DFT results

When cubic zinc dioxide in Pa-3 is calculated with PBEsol, the theoretical direct band gap is 2.285 eV.
We ran PET-OMat-S (machine-learned potential) on a neutral zirconium antisite on the nickel site in cubic ScZrNi2 in Fm-3m (32-atom cell, μ_i = μ_i(pure element)) and found that its E_f is 2.34 eV.
We ran vdW-DF3-opt2 on monoclinic Zr8N3O2(110) in C2/m (11.0-Å-thick slab) and found that its theoretical band gap is 0.00 eV.
We ran PBEsol on tetragonal Ta4NiAl in P4/mcc and found that its DOS within ~0.4 eV of E_F is 0.761 states/eV per atom.
We ran r2SCAN+rVV10 on Fe3CoNi12 in P4/mmm and found that its DOS within ~0.4 eV of E_F is 0.724 states/eV per atom, its spin polarization near E_F is -62.21 % and its highest spin moment of any atom is 3.201 μ_B.
When Ta3WAl12 in Immm is calculated with r2SCAN, the DOS within ~0.4 eV of E_F is 0.248 states/eV per atom and the alloy formation enthalpy from the I4/mmm parent compounds TaAl3 and WAl3 is -5.768 meV atom⁻¹.
When a neutral titanium antisite on the iridium site in trigonal TiIrSi in P31m (27-atom cell, μ_i = μ_i(pure element)) is calculated with r2SCAN+SOC (remark: doubtful: it includes the strain energy of another functional's geometry), the E_f is 1.11 eV.
We ran HSE06 on a substitutional potassium impurity at the lithium site in cubic Rb2LiCdF6 in Fm-3m (1-in-4 replacement) and found that its ΔE_sub is 0.99 eV.
We ran LDA on tetragonal Nb3C2 in P4/mbm and found that its ΔE_f is -0.29 eV per atom.
When monoclinic Ta4Co3IrGe4 in Pm is calculated with PET-OMat-S (machine-learned potential), the ΔE_f is -0.42 eV per atom.
We ran SCAN+rVV10 on a substitutional iron impurity at the scandium site in perovskite yttrium orthoscandate (x_Fe = 25%) and found that its net spin magnetic moment per cell is 5 μ_B and its highest spin moment of any atom is 4.126 μ_B.
We ran HSE06 on a substitutional antimony impurity at the selenium site in stannite-type CZGeSe (1-in-16 replacement) (remark: doubtful: the k-mesh, or the interpolation on it, may be too coarse) and found that its ΔE_sub is 1.70 eV.